DFT results

* dissociation of adsorbed NH3 to adsorbed NH2 and H on Ir(111) with 1.9 preadsorbed acetylacetonate ligands per nm², 1.61 nm² cell, acac: acetylacetonate: rev-vdW-DF2 (remark: this method missed its lab check on clean surfaces' barriers) transition-state energy relative to the adsorbed reactant 1.34 eV, reverse activation energy relative to the separately adsorbed products 0.77 eV
* α-cristobalite SiO2(101) with a single-silanol density of 4.9 nm⁻², band of the antisymmetric C-H stretch of CH2 bonded to C and Si (mixed with the antisymmetric C-H stretch of CH2 bonded to two C; one mode per cell) at the reacting site after the step O-H* + Si(nPr)Cl3 → O-Si(nPr)Cl2* + HCl, 1.6 nm² supercell: DFT-PBEsol (remark: the product may have lower forms) average interatomic distance in the bonds that stretch 1.107 Å
* Ru(0001) surface with a 1/4 ML p(2×2) oxygen adlayer in hcp hollow sites, C atom (in C2H6ClSi; bonded to 3 H and Si; one of 2 alike) of reacted SiMe2Cl2 (split into C2H6ClSi (on O and Ru) and Cl (on Ru)), surface concentration Γ = 0.99 nm⁻²: r2SCAN ΔSCF on r2SCAN+rVV10 geometries (remark: not checked against measurements; other products may be lower) initial-state part of the C 1s shift (relative to C bonded to 3 H and Si in gaseous SiMe2Cl2, after adding the adsorbate-free surface's work function) 0.69 eV
* reactant complex (RC) of the protolysis Al(CH3)2Cl(g) + CH3OH(g) → Al(CH3O)(CH3)Cl(g) + CH4(g), spin-zero state: ωB97X-D3(BJ) H–C distance (bond formed in the reaction) 3.05 Å, MBO(H–C) for the bond formed during the reaction 0.00
* polar orthorhombic (Pca21) HfO2 with Ga on 12.5% of the cation sites and Ta on 12.5% of the cation sites, σ = 0, Hf24Ga4Ta4O64 SQS (one configuration), lowest path found for P reversal of 32 f.u., no constraint on the path: HSE06 on r2SCAN+rVV10 geometries (remark: the saddle is unconfirmed) calculated electronic band gap (at the transition state) 5.52 eV
* the gas-phase insertion AlF3 + SiCl2 → Al(SiCl2F)F2: ωB97M-V//ωB97X-D3(BJ) ΔH of reaction at 298 K -97.0 kJ/mol, Gibbs free energy of reaction at 100 °C and 1 bar -43.0 kJ/mol, Gibbs free energy of reaction at 200 °C and 1 bar -27.6 kJ/mol, Gibbs free energy of reaction at 300 °C and 1 bar -12.2 kJ/mol, Gibbs free energy of reaction at 400 °C and 1 bar 3.1 kJ/mol
* H-terminated Si0.5Ge0.5(100)-(2×1) (one H per dimer atom), band of the bend of SiH bonded to three Ge (2 modes per cell) at the reacting site after the step Si-H* + Hf(NMe2)4 → Si-Hf(NMe2)3* + HNMe2, 1.2 nm² supercell: DFT-PBEsol (remark: not checked against measurements; one random arrangement of the alloy; the product may have lower forms; rough, from few k-points) in-plane IR intensity per cell (x + y) 940 km/mol
* gaseous IrHF2, name: difluorohydridoiridium: ωB97M-V//ωB97X-D3(BJ) weight of Ir-centered 5d orbitals in the vertical-ionization hole orbital 72 %, weight of Ir-centered 6s orbitals in the vertical-ionization hole orbital 24 %, r_rms (ionized orbital, vertical ionization) 1.2 Å
* amorphous Ga-Zn-O with Ga:Zn = 1:1, Ga atom (neighbours O at 1.81, 1.87 and 1.92 Å; nearest metal Zn at 2.79 Å; 2.84 Å from the defect) with the most spin in its sphere at an O vacancy holding one H (charge 0; as H on metal; the missing O was bonded to 2 Ga and 1 Zn; nearest metals Zn at 1.8 Å, Ga at 1.9 Å, Zn at 2.5 Å, Ga at 2.8 Å and Ga at 3.3 Å): HSE06 on r2SCAN geometries (remark: not checked against measurements; a learned potential made the glass; this method's Ga and In couplings were 30 to 70% too small in two measured radicals; the isotropic part lacks core polarization; this form is never the stable one in HSE06) A_iso(⁶⁹Ga) 2787 MHz, ⁶⁹Ga hyperfine tensor eigenvalue closest to zero 2707 MHz, ⁶⁹Ga HFC tensor principal value of intermediate magnitude 2709 MHz, ⁶⁹Ga hyperfine coupling Azz (largest-magnitude principal value) 2945 MHz
* pristine W(110), reaction SiH3(NiPr2) → SiH3* + NiPr2* (SiH3(NiPr2) = (diisopropylamino)silane), 1.13 nm² surface unit cell: rev-vdW-DF2//r2SCAN+rVV10 (remark: not checked against measurements) annealed-surface reaction energy, separated reactants to adsorbed products -3.00 eV
* bare α-Al2O3(0001), C atom (bonded to H, N and C; C-N 1.35 Å, C-C 1.40 Å) of intact adsorbed pyrrole, coverage 0.73 per nm²: r2SCAN ΔSCF on r2SCAN+rVV10 geometries (remark: not checked against measurements) core-level C 1s binding-energy shift (relative to C bonded to H, N and C in gaseous pyrrole) 0.22 eV, initial-state part of the C 1s shift (relative to C bonded to H, N and C in gaseous pyrrole) 1.29 eV, final-state (screening) part of the C 1s shift (relative to C bonded to H, N and C in gaseous pyrrole) -1.07 eV
* gaseous Pt(OH)⁺, triplet, cation of: hydroxoplatinum: PBE0-D3(BJ)//ωB97X-D3(BJ) (remark: the singlet is spin-contaminated, so the true gap is probably about twice this) Eel(S = 0) − Eel(S = 1) 0.14 eV
* aqueous conversion of [CuF2(H2O)4] (octahedral, doublet) to [CuF2(H2O)3] (square pyramidal, doublet), mass-balanced with liquid-phase water: PBE0-D3(BJ)/SMD//B3LYP-D4 with no outer waters (remark: not checked against measurements) standard free energy change ΔG° at 25 °C -8.4 kJ/mol
* cubic Y2O3 (Ia-3), F on O's site next to interstitial H, charge 0, atom: O with 4 Y at 2.19 to 2.35 Å, 4.6 Å from the defect: PBEsol ΔSCF on r2SCAN geometries (remark: such values missed their lab check) O 1s core-level shift relative to the perfect crystal 0.24 eV
* aqueous C2H4NO2⁻, singlet; ligand, in any protonation state: glycinate: B3LYP-D4/C-PCM with 12 explicit outer waters average number of HBs donated to the outer solvating waters 0.0, mean count of accepted hydrogen bonds from outer-sphere water 5.7
* gaseous Mo(SiH3O)(OH)I2: ωB97M-V//ωB97X-D3(BJ) (remark: the singlet is spin-contaminated, so the true gap may be twice this) ΔEST (singlet minus triplet) 32.4 kJ/mol
* all-amorphous Al2O3-on-InGaZnO4 stack, O atom (bonded to 1 Ga at 1.91 Å, 2 Zn at 2.02 to 2.27 Å and 1 In at 2.25 Å; 2.4 Å from the defect's centre; 5.1 Å into the amorphous InGaZnO4 from the interface) at an O vacancy (charge 0; 6.4 Å into the amorphous InGaZnO4 from the interface) in a stack: r2SCAN ΔSCF on HSE06 geometries (remark: atoms' shifts narrowly missed their lab check; one small model of the interface) ΔEB(O 1s) referenced to the average line position inside the a-InGaZnO4 layer without the defect 0.22 eV
* clean CoSi2(111) with the surface stacking sequence Si/Co/Si, surface Co atom (bonded to 7 Si, and to C of the adsorbate; 0.4 Å below the adsorbate-free surface's top heavy atom) beside reacted CF3COOH (split into OH (on Co and Si) and C2F3O (on Co and Si)), surface concentration Γ = 0.91 nm⁻²: PBEsol ΔSCF on r2SCAN+rVV10 geometries (remark: its lab check passed, but had no case like this; other products may be lower) Co 2p3/2 chemical shift referenced to the substrate's own Co 2p3/2 line 0.44 eV
* Ti2CN (I41/amd), interstitial Si, an ordered alloy: RPBE on r2SCAN geometries (remark: not checked against measurements) dissolution energy of Si, referenced to bulk Si 6.54 eV
* gas-phase reaction AlH2(OMe) → AlH3 + HCHO: ωB97M(2)//PBE0-D3(BJ) (remark: not checked against measurements; the saddle lies below the separated products) Δ‡H at 298 K (one step) 184.6 kJ/mol
* a free-standing (101) film of 8 cation layers cut from polar orthorhombic (Pca21) Hf0.5Zr0.5O2, polar axis c, Hf and Zr in alternate planes, with 3 H2O taken up on each face and 1 × (H⁺ taken off on the positive face and H⁺ added on the negative face) per 37 Å² cell: r2SCAN+rVV10 (remark: not checked against measurements) mean bond distance from O to its 2 nearest-neighbor cations at the surface the polarization points toward 2.01 Å, ⟨q_Bader⟩ of O_2c at the positive polar surface -1.28 e, mean bond distance from O to its 3 nearest-neighbor cations at the surface the polarization points toward 2.11 Å, ⟨q_Bader⟩ of O_3c at the positive polar surface -1.32 e, average cation–OH bond length for 1-fold coordinated OH on the positive polar surface 2.11 Å, mean Bader charge on OH bonded to 1 cation at the positive polar face -0.70 e
* Mo(C6H6)(CO)2 on O/Mo(110) at an O precoverage of 11.4 atoms/nm², 1.75 nm² surface supercell: optB88-vdW//rev-vdW-DF2 (remark: the same calculation in rev-vdW-DF2 missed its lab check on clean surfaces; the layer rearranges into a higher form than its reference, and a lower one may exist; the layer has a lower arrangement that the search missed) formation energy referenced to solid Mo and gas-phase CH4, H2O and H2 7.69 eV, change in adsorption energy relative to the clean surface (positive = weaker binding) 1.84 eV
* layered hexagonal (held flat) Al0.67Sc0.33N with Y on 8.33% of the cation sites, clamped to the wurtzite phase's (0001) plane at 0% biaxial strain, one quasi-random Al28Sc16Y4N48 cell: DFT-PBEsol (remark: not checked against measurements) energy relative to the wurtzite film 179.2 meV per formula unit
* amorphous In-Zn-O with In:Zn = 1:3, In atom (neighbours O at 2.13, 2.14, 2.16, 2.21, 2.22 and 2.38 Å; nearest metal Zn at 3.02 Å), pristine, quenched model 2: DFT (r2SCAN) (remark: not checked against measurements; a learned potential made the glass) initial-state In 1s core-level binding energy shift relative to the In average in the defect-free film -0.22 eV